{"compound": "freestanding (210)-oriented brookite (Pbca) TiO2 film 4 cation layers thick", "system": "indexed on a 9.2 × 5.4 × 5.1 Å cell, with 7 H2O taken up on each face per 73 Å² cell", "method": "PBEsol on r2SCAN+rVV10 geometries", "remark": "not checked against measurements; these methods wrongly put other TiO2 phases below rutile", "excess energy over bulk rutile (space group P42/mnm) and isolated H2O at 0 K [meV per cation]": -236.2, "E_bulk(parent crystal) − E_bulk(rutile, P42/mnm) [meV per cation]": -41.9}
{"compound": "free-standing GeO2(100) (α-PbO2-type parent phase, Pbcn, No. 60, thickness of 6 cation layers)", "system": "indexed on a 4.3 × 5.3 × 4.8 Å cell, with 1 H2O taken up on each face per 25 Å² cell", "method": "one-shot HSE06 on r2SCAN+rVV10 orbitals and geometries", "remark": "not checked against measurements", "excess energy over bulk rutile (space group P42/mnm) and isolated H2O at 0 K [meV per cation]": 236.4, "E_bulk(parent crystal) − E_bulk(rutile, P42/mnm) [meV per cation]": 115}